Simulation summary

CdCN$_{2}$ (P2$_{1}$/c), same cell size and shape as HgCN$_{2}$; LDA; average electron effective mass: 0.89 m_0
Zr2Sn3S4Se6 (P3m1); r2SCAN+D3(BJ); average electron effective mass: 0.53 m_0